{"compound": "Ag₂SnSe₂Te", "space_group": "Cmc2₁, #36", "method": "r2SCAN meta-GGA", "lattice parameter a [angstrom]": 12.89, "b lattice parameter [angstrom]": 7.614, "lattice parameter c [angstrom]": 7.280, "ρ [g/cm3]": 5.764, "mean nearest-neighbor separation [angstrom]": 2.613, "mean Se–neighbor distance (4 nearest neighbors) [angstrom]": 2.620}
{"compound": "SrMnGe", "space_group": "P4/nmm", "system": "+2% uniaxial strain along [001]", "method": "PBEsol+DMFT", "maximum dynamically screened moment of a d shell in the paramagnetic state [Bohr magnetons]": 2.570, "max. d-shell μ_inst [Bohr magnetons]": 3.007}
{"compound": "Pd₃In", "space_group": "Pm3̄m, #221", "method": "HSE06 hybrid DFT", "mean magnitude of the group velocity on the Fermi surface [10⁵ m/s]": 5.233}
{"compound": "BaAl₂Zn₂", "space_group": "I4/mmm, #139", "method": "DFT (PBEsol)", "bulk elastic modulus [GPa]": 56}
{"compound": "Sr₂CaIn₃Bi₆", "space_group": "C2/m, #12", "system": "shear strain of +4.5% between the [001] and [010] directions", "method": "DFT (PBEsol)", "remark": "without LO-TO splitting", "ω_max(Γ) [cm^-1]": 155}
{"compound": "NiAg₂Sn₂", "space_group": "P6̄m2, #187", "method": "PBEsol+DMFT", "maximum dynamically screened moment of a d shell in the paramagnetic state [Bohr magnetons]": 0.040, "max. d-shell μ_inst [Bohr magnetons]": 0.927, "mass enhancement m*/m": 1.112}
{"compound": "BeCu2GeSe4", "space_group": "I-4", "method": "HSE06 hybrid DFT", "ΔE_f [eV/atom]": -0.5}
{"compound": "ReCrB₂", "space_group": "Amm2, #38", "method": "AM05", "ΔE_f [eV/atom]": -0.4}
{"compound": "CsErS₂", "space_group": "R3̄m, #166", "method": "PET-OMat-S (machine-learned potential)", "minimum optical phonon frequency ω_min at the Γ point (imaginary modes negative) [cm^-1]": 51.38}
{"compound": "Sr₂H₄SeS₃", "space_group": "Cm, #8", "system": "-1% uniaxial strain parallel to [001]", "method": "rVV10", "E_strain [meV per atom]": 0.133, "σ (uniaxial, tension positive) [GPa]": -0.185}
{"compound": "MgSnO3", "space_group": "P21/m", "system": "on the lattice of MgGeO3", "method": "HSE06+D3", "remark": "without LO-TO splitting", "ω_max(Γ) [cm^-1]": 842}
{"compound": "Ca3AsBrCl2", "space_group": "P4/mmm", "method": "rVV10", "theoretical smallest valence-to-conduction band gap at the same k-point [eV]": 1.581}
{"compound": "SrCa2As2", "space_group": "P-3m1", "system": "-1.2% biaxial strain in the (0001) plane", "method": "r2SCANh", "theoretical smallest valence-to-conduction band gap at the same k-point [eV]": 2.751}
{"compound": "CsAlSeS", "space_group": "Ama2", "method": "DFT (PBEsol)", "bulk elastic modulus [GPa]": 15}
{"compound": "Ba₂AuSb", "space_group": "P4/mmm, #123", "method": "DFT (PBEsol)", "ΔE_f [eV/atom]": -0.8}
{"compound": "Li₃Zn", "space_group": "P4/mmm, #123", "method": "HSE06 hybrid DFT", "remark": "doubtful: it relaxed to a cell whose proportions differ from the given one's by over 8%", "ΔE_f [eV/atom]": -0.1}
{"compound": "TiMoS₂Te₂", "space_group": "P6̄m2, #187", "method": "rVV10", "elastic constant C13 [GPa]": 22.22, "elastic constant C33 [GPa]": 52.30, "elastic constant C44 [GPa]": 9.23, "largest local magnetic moment (spin contribution) [Bohr magnetons]": 0.182, "Poisson's ratio from the Hill-averaged bulk and shear moduli": 0.309}
{"compound": "NbRuSi", "space_group": "P6̄m2, #187", "method": "rev-vdW-DF2", "ΔE_f [eV/atom]": -0.5}
{"compound": "Ba₂Zn₃Ag", "space_group": "R3̄m, #166", "method": "rVV10", "remark": "doubtful: it includes the strain energy of another functional's geometry", "ΔE_f [eV/atom]": -0.2}
{"compound": "Al₇As₅Sb₂", "space_group": "R3m, #160", "system": "6 GPa", "method": "HISS", "theoretical smallest valence-to-conduction band gap at the same k-point [eV]": 1.929}
{"compound": "Mg5PdZn", "space_group": "P4/mmm", "method": "r2SCAN meta-GGA", "density of electronic states g(E) within roughly 0.2 eV on either side of the Fermi level [states/eV per atom]": 0.364}
{"compound": "La₅In", "space_group": "P4/mmm, #123", "method": "DFT (PBEsol)", "ρ [g/cm3]": 6.897, "mean nearest-neighbor separation [angstrom]": 3.498, "lattice parameter a [angstrom]": 3.667, "lattice parameter c [angstrom]": 14.49, "average distance from the La site to its 12 nearest neighbors [angstrom]": 3.610}
{"compound": "ordered AlAs₀.₄P₀.₆", "space_group": "R3m, #160", "method": "r2SCAN+D4", "average volume per atom [Å³/atom]": 21}
{"compound": "V2Al", "space_group": "Cmcm", "method": "HISS", "average volume per atom [Å³/atom]": 14}
{"compound": "Li3NbSe2Te2", "space_group": "Cmm2", "method": "DFT (PBEsol)", "static k value": 5}
{"compound": "Zr₃PtS₃Se₅", "space_group": "P3m1, #156", "method": "r2SCAN meta-GGA", "directionally averaged hole effective mass (harmonic mean) [m_e]": 0.294}
{"compound": "ordered HfSeTe₀.₇₅S₀.₂₅", "space_group": "P3m1, #156", "method": "HSE03", "theoretical bandgap energy [eV]": 0.3}
{"compound": "CdHg2ZnS4", "space_group": "Amm2", "method": "HISS", "directionally averaged hole effective mass (harmonic mean) [m_e]": 0.338}
{"compound": "Li₂LaAgI₆", "space_group": "P3̄m1, #164", "method": "r2SCAN meta-GGA", "average volume per atom [Å³/atom]": 53}
{"compound": "CaMg₂BiAs", "space_group": "P3m1, #156", "method": "DFT (PBEsol)", "electron effective mass [m_e]": 0.08}
{"compound": "Sr₂CoZnO₂Se₂", "space_group": "P3m1, #156", "method": "HSE06 hybrid DFT", "remark": "not the ground state", "theoretical bandgap energy [eV]": 2.7}
{"compound": "ordered HgMo₀.₅W₀.₅O₄", "space_group": "C2, #5", "method": "r2SCAN meta-GGA", "theoretical bandgap energy [eV]": 2.6}